HfN2OSi [Cm, #8]
functional: HSE06
calculated band gap: 4.44 eV

CoCuSn8 [C222, #21]
functional: SevenNet-l3i5 (machine-learned potential)
G_VRH: 9.78 GPa
Young's modulus (Voigt–Reuss–Hill average): 27.61 GPa
ν_H: 0.412
isotropic aggregate V_P: 2.957 km s⁻¹
transverse wave speed c_T in a polycrystalline solid: 1.142 km s⁻¹
Debye temperature from elastic constants: 134.1 K

GaB2Al3N6 [P31m]
functional: LDA
calculated direct band gap: 3.914 eV

FeV [Pm-3m, #221]
functional: PBE
DOS near E_F (about ±0.2 eV): 1.315 states/eV per atom
average electron speed at the Fermi level: 2.847 10⁵ m/s
near-E_F spin polarization: 60.54 %
maximum spin magnetic moment on a single atom: 0.916 Bohr magnetons
observed: ordered moment = 1.14 μB (CsCl type, ordered, for Fe, approximate, derived from sublattice moments of 80% ordered sample)